Computed values

[HSE12s+SOC] CuPdHfSi2 in No. 119: density of states within about 0.2 eV of the Fermi energy = 0.202 states/eV per atom
[r2SCAN+SOC] HfSi2 in No. 63, at the lattice parameters of NbSi2: density of states within about 0.2 eV of the Fermi energy = 0.186 states/eV per atom